Formula & Case & Method & Average length of the Ga–N bonds [Å] & Average length of the Ga–C bonds [Å] & Nearest C–H distance between neighboring molecules [Å] & Nearest H–H distance between neighbouring molecules [Å] & Nearest C–C distance between neighbouring molecules [Å] \\
\hline
solid Ga(C13H25N2)(Me)2 (C13H25N2 has SMILES CC(=CC(C)=NC(C)(C)C)[N-]C(C)(C)C) & molecular crystal, space group Fdd2, 2 formula units per primitive cell, hypothetical packing copied from the Al analogue & rev-vdW-DF2 & 2.020 & 2.003 & 2.75 & 2.24 & 3.55 \\